First-principles data

Within r2SCAN+SOC, palladium on the silver site (next to 8 Ca) in monoclinic Ca<sub>6</sub>IrAg<sub>5</sub> in C2/m (1 out of 15) (remark: doubtful: it includes the strain energy of another functional's geometry) is found to have a substitution energy of -0.79 eV. Within revM06, Na2CaSnBr6 in R3 is found to have a calculated widest gap near the Fermi level of 5.829 eV and a calculated gap between filled and empty levels of 5.829 eV. the tetragonal MgLa<sub>2</sub> (110) surface in P4/mmm (10.6 Å thick film) was studied in HSEsol, where its work function equals 3.06 eV. An ultrathin sheet of monoclinic Hf<sub>3</sub>V<sub>2</sub>S<sub>10</sub> in C2/m (2L) was studied in rVV10, where its cleavage energy equals 0.41 J/m2. Within r2SCAN, MnGaSi in I4/mmm is found to have a formation energy of -0.12 eV/atom. Tellurium on the selenium site in monoclinic La<sub>4</sub>PtSeS<sub>2</sub> in P2/m (1 out of 4) was studied in mBEEF, where its density of states within about 0.4 eV of the Fermi level equals 0.698 states/eV per atom. A (100) film of WMo (about 8 Å thick, with Nb for the outermost Mo) was studied in TASK, where its density of states within about 0.2 eV of the Fermi level equals 0.708 states/eV per atom. Within LDA, a neutral tin vacancy defect (site 3 of 3) in triclinic Sn<sub>3</sub>Ge<sub>4</sub> in P-1 (28-site supercell) is found to have a density of states within about 0.4 eV of the Fermi level of 0.258 states/eV per atom. Within PBEsol, Al5P3AsSb in R3m is found to have a lowest optical phonon at the zone centre (negative if imaginary) of 44.67 cm⁻¹. A neutral Te-on-Hg antisite in HgTeSe2 in C2/m (36-atom cell, from the pure elements) was studied in r2SCAN+D3(BJ) (remark: doubtful), where its formation energy equals 1.14 eV. Within r2SCAN+rVV10, the tetragonal NiAg<sub>2</sub>Cu<sub>4</sub> (100) surface in I4mm (5.5 Å thick film) (remark: doubtful: the cells may differ in a second way, such as a distortion that only some of them made, so their differences needn't come from the stated change) is found to have a work function of 4.48 eV. Cadmium on the copper site in hexagonal YCu<sub>2</sub>Zn<sub>3</sub> in P6/mmm (1 out of 12) was studied in PET-OMat-S (machine-learned potential), where its substitution energy equals 0.56 eV.